First-principles data

[rMS-RPBEl] Mo₅Nb₂W₅ (C2/m), rhenium substitutional on tungsten (Re_W) (next to 3 Mo, 2 Nb and 3 W), 20% Re doping: N(E) within ~0.4 eV of EF = 0.498 states/eV per atom
[r2SCAN+rVV10] GaLa₂Ni₂ (Cmmm), neutral nickel on the gallium site (Ni_Ga), vs. pure elements, 30 atoms/cell: formation energy = 1.35 eV
[MS-B86bl] As₂Cs₂HgK₂ (R3̄m), neutral potassium vacancy (V_K), vs. pure elements, 28 atoms/cell (remark: doubtful: it includes the strain energy of another functional's geometry): formation energy = 1.44 eV
[WC] BaLiP (P6₃/mmc), (112̄0) slab, 11.2 Å thick film (remark: doubtful: it includes the strain energy of another functional's geometry): surface energy per unit area = 0.84 J m-2
[DFT-LDA] Heusler ScPd2Al (Fm-3m): N(E) within ~0.4 eV of EF = 0.525 states/eV per atom
[GGA-PBEsol] Al₄MnRu₅ (P4/mmm), (1 1 0) slab, 6.3 Å thick film: N(E) within ~0.2 eV of EF = 1.054 states/eV per atom, spin polarization near the Fermi level = 4.97 %, largest local spin magnetic moment μ_spin = 2.944 Bohr magnetons
[optB88-vdW] CaTi2O4-type Al₂MgO₄, zinc substitutional on aluminum (Zn_Al), on 1 of 20 sublattice sites: calculated largest spacing between adjacent energy levels near the Fermi level = 5.105 eV, calculated energy separation between the highest filled and lowest empty states = 0.118 eV
[BEEF-vdW] Pt2CuZn (R-3m), neutral Pt vacancy, 36-atom cell: N(E) within ~0.4 eV of EF = 0.469 states/eV per atom
[r²SCAN] Ga₂SeTe₂ (Cm), lead substitutional on gallium (Pb_Ga) (next to 1 Se and 3 Te), on 1 of 12 sublattice sites: unit-cell parameter a = 14.09 angstrom, lattice parameter b = 3.996 angstrom, unit-cell parameter c = 5.969 angstrom, mean dopant-site bond length (CN = 4) = 3.016 angstrom, relative change in volume per atom = 2.372 %
[WC] Ba4MgIn (P4/mmm), neutral Ba vacancy (4-fold site), 24-atom cell: N(E) within ~0.4 eV of EF = 0.979 states/eV per atom
[r²SCAN] Cr (Pm3̄n), (0 0 1) slab, 12.9 Å thick film: surface energy per unit area = 3.83 J m-2; vs measured: Cr (bcc, Im-3m): mean surface energy = 2.2 J/m²
[GGA-PBEsol] La₂NiO₆Zn (C2/m), neutral zinc vacancy (V_Zn), supercell size: 40 atoms: total spin moment per cell = 2 Bohr magnetons, largest local spin magnetic moment μ_spin = 0.140 Bohr magnetons